Simulation summary

DFT-PBEsol run on TiRu5Al4 [P4/mmm, #123] finished: second-order elastic constant C33 = 353.2 GPa, second-order elastic constant C44 = 111.1 GPa, Poisson's ratio from the Hill-averaged bulk and shear moduli = 0.289, polycrystalline P-wave velocity = 6.690 km/s, polycrystalline transverse sound velocity = 3.642 km/s, θ_D from the mean sound velocity = 509.4 K